First-principles data

Calculations on Mg4CuPdGe2 [P-6m2, No. 187] (+2% [1-100] uniaxial strain) with SCAN yield a density of states within about 0.2 eV of the Fermi level of 0.337 states/eV per atom.
With LMBJ, we obtain for MgMnSe2 [P-4m2, No. 115] (at 3 GPa) a largest spin moment on one atom of 4.226 μB.
Calculations on CuInBr4 [C2/m, No. 12] (+1.2% equibiaxial strain in (100)) with r2SCAN+D3(BJ) yield a lattice constant a of 12.56 Å, a lattice constant b of 3.926 Å, a lattice constant c of 6.717 Å, a density of 5.076 g/cm³, a mean distance to the nearest neighbour of 2.664 Å and a shortest distance from Cu to its first shell of neighbours of 2.681 Å.
Calculations on RhAg7 [Fm-3m, No. 225] with HSE06 yield a calculated band gap of 0.00 eV.
With LDA, we obtain for GaAlN2 [Cm, No. 8] (-1.6% equibiaxial strain in (001)) a hole mass (harmonic mean over directions) of 0.608 m_e.
Calculations on Zr2CrIr2CuGa2 [P-4m2, No. 115] with MACE-MPA-0 (machine-learned potential) yield a bulk modulus of 173 GPa.
With r2SCANh, we obtain for Ta2VO6 [P42/mnm, No. 136] (+2% equibiaxial strain in (001)) (remark: not the ground state) a largest spin moment on one atom of 2.515 μB and a median energy of the optical transitions of 6.444 eV.
With PBEsol, we obtain for CoNiCuAl [P4mm, No. 99] a formation energy of -0.13 eV/atom.
With MACE-MPA-0 (machine-learned potential), we obtain for Mg3Sn3Se2Te4 [C2/m, No. 12] (+1% [001] uniaxial strain) a volume of 28.4 Å³/atom.
With r2SCAN, we obtain for PbTi3O7 [P21/m, No. 11] (-3% [010] uniaxial strain) a calculated band gap of 2.30 eV.
With PBEsol, we obtain for PuIn3 [Pm-3m, No. 221] a density of states within about 0.4 eV of the Fermi level of 1.568 states/eV per atom and a largest spin moment on one atom of 5.218 μB.
Calculations on HfTi3S8 [C2/m] with GFN1-xTB (tight binding) yield a lowest optical phonon at the zone centre (negative if imaginary) of 87.67 cm⁻¹.